When K2CuAs (Cmcm) (-2.25% biaxial strain parallel to (001)) is calculated with PBE0, the calculated E_gap is 2.50 eV. We ran PBE on SnWO5 (Pm) (at 20 GPa) (remark: doubtful) and found that its calculated E_gap is 0.65 eV.